DFT results

MoAl2 [P2/m], on the lattice of TiAl2 / MS2 / density of states N(E) averaged over approximately EF ± 0.2 eV: 0.731 states/eV per atom
TaRuCoMg [F-43m], on the lattice of TaRuCoZn / DFT-LDA / density of states N(E) averaged over approximately EF ± 0.2 eV: 0.183 states/eV per atom / average Fermi velocity: 4.065 10⁵ m/s / highest spin magnetic moment among all atomic sites: 0.000 Bohr magnetons
Pt2RhCu5 [I4/mmm] / r²SCAN / density of states N(E) averaged over approximately EF ± 0.2 eV: 0.813 states/eV per atom
WMoSi2C4 [P3m1] / r²SCAN / density of states N(E) averaged over approximately EF ± 0.2 eV: 0.372 states/eV per atom
rock-salt ZrC [Fm-3m], +1% uniaxial strain along [111] / HSE / density of states N(E) averaged over approximately EF ± 0.2 eV: 0.104 states/eV per atom / strain energy per atom: 1.743 meV per atom / σ_uniaxial (tensile > 0): 4.286 GPa
HfTaGa [Fmmm] / DFT-LDA / density of states N(E) averaged over approximately EF ± 0.2 eV: 0.435 states/eV per atom
Ba4GeP [P4/mmm], +3.6% shear strain between [110] and [001] / r²SCAN / density of states N(E) averaged over approximately EF ± 0.2 eV: 0.629 states/eV per atom / strain energy per atom: 1.168 meV per atom / shear stress component: 0.263 GPa
Ti3InAl2 [P4/mmm] / rSCAN / density of states N(E) averaged over approximately EF ± 0.2 eV: 0.760 states/eV per atom
copper dialuminide [P2/m] / GGA-PBEsol / density of states N(E) averaged over approximately EF ± 0.2 eV: 0.289 states/eV per atom / Drude ħω_p (rms average over x, y and z): 8.290 eV / product of resistivity and electron mean free path, averaged over directions: 8.328 10⁻¹⁶ Ω m²
Zr2CuB2 [Cmmm], on the lattice of Ti2CuB2 / HSE12s / density of states N(E) averaged over approximately EF ± 0.2 eV: 0.286 states/eV per atom
Zr2W2C3 [R-3m] / r2SCAN+rVV10 / density of states N(E) averaged over approximately EF ± 0.2 eV: 0.347 states/eV per atom
Hf3Cu2 [I4/mmm], at 4 GPa / MS-PBEl / density of states N(E) averaged over approximately EF ± 0.2 eV: 0.717 states/eV per atom
Ta2Li [P21/m], at 15 GPa / GGA-PBEsol / density of states N(E) averaged over approximately EF ± 0.2 eV: 0.815 states/eV per atom
SrPt2Cu3 [P6/mmm] / BEEF-vdW / density of states N(E) averaged over approximately EF ± 0.2 eV: 0.366 states/eV per atom / G_Hill: 43.12 GPa / polycrystalline Young's modulus (Hill): 112.9 GPa / C11: 139.7 GPa / C12: 67.97 GPa / C13: 71.24 GPa
PtNO2F6 [Cmmm], at 2 GPa / r²SCAN / density of states N(E) averaged over approximately EF ± 0.2 eV: 0.516 states/eV per atom / spin polarisation near the Fermi level: -93.74 % / highest spin magnetic moment among all atomic sites: 0.417 Bohr magnetons
La5Ag [P4/mmm] / vdW-DF-cx / density of states N(E) averaged over approximately EF ± 0.2 eV: 1.349 states/eV per atom
Co4Pt5 [I4/mmm] / r²SCAN / density of states N(E) averaged over approximately EF ± 0.2 eV: 0.668 states/eV per atom / spin polarisation near the Fermi level: -51.38 % / highest spin magnetic moment among all atomic sites: 2.170 Bohr magnetons
CdZr2N [R-3m], on the lattice of MgZr2N / HISS / density of states N(E) averaged over approximately EF ± 0.2 eV: 0.410 states/eV per atom / average Fermi velocity: 4.721 10⁵ m/s
In2Al2N3Sb [Pm], -1.5% biaxial strain in the (100) plane / HSE / density of states N(E) averaged over approximately EF ± 0.2 eV: 0.086 states/eV per atom / average in-plane normal stress (+ tensile, − compressive): -3.815 GPa
AgGeSb [P63mc] / HISS (remark: doubtful: it relaxed to a cell whose proportions differ from the given one's by over 8%) / density of states N(E) averaged over approximately EF ± 0.2 eV: 0.209 states/eV per atom
CrGa2Te4 [P-3m1] / HSE / density of states N(E) averaged over approximately EF ± 0.2 eV: 0.242 states/eV per atom / spin polarisation near the Fermi level: 55.70 % / highest spin magnetic moment among all atomic sites: 3.891 Bohr magnetons
eta-Ti3N2 / HSE12 / density of states N(E) averaged over approximately EF ± 0.2 eV: 0.223 states/eV per atom
CdSc2O [R3m], on the lattice of MgSc2O / DFT-LDA / density of states N(E) averaged over approximately EF ± 0.2 eV: 0.668 states/eV per atom / average Fermi velocity: 2.643 10⁵ m/s
Au8Sn [I4/mmm], on the lattice of Pt8Sn / AM05 (remark: doubtful) / density of states N(E) averaged over approximately EF ± 0.2 eV: 0.270 states/eV per atom
LaInZnSn [Pmmm] / HSE / density of states N(E) averaged over approximately EF ± 0.2 eV: 0.422 states/eV per atom
HfNbCu2Si4 [P4mm], on the lattice of TiNbCu2Si4 / HSE / density of states N(E) averaged over approximately EF ± 0.2 eV: 0.136 states/eV per atom
AgCu2Sn2 [P-6m2], on the lattice of PdCu2Sn2 / HSE / density of states N(E) averaged over approximately EF ± 0.2 eV: 0.314 states/eV per atom
HfMoGe2 [Imm2] / DFT-LDA / density of states N(E) averaged over approximately EF ± 0.2 eV: 0.873 states/eV per atom / average Fermi velocity: 2.372 10⁵ m/s
Ti4C3 [R3m], on the lattice of Mo4C3 / BEEF-vdW / density of states N(E) averaged over approximately EF ± 0.2 eV: 0.469 states/eV per atom
rock-salt ZrN [Fm-3m], -0.8% biaxial strain in the (111) plane / HSE / density of states N(E) averaged over approximately EF ± 0.2 eV: 0.278 states/eV per atom / average Fermi velocity: 11.82 10⁵ m/s / strain energy per atom: 1.820 meV per atom / average in-plane normal stress (+ tensile, − compressive): -3.397 GPa
Ru2CoAl4 [R-3m] / r²SCAN / density of states N(E) averaged over approximately EF ± 0.2 eV: 0.491 states/eV per atom
Sc3Au2Zn3 [P-62m] / TM / density of states N(E) averaged over approximately EF ± 0.2 eV: 0.765 states/eV per atom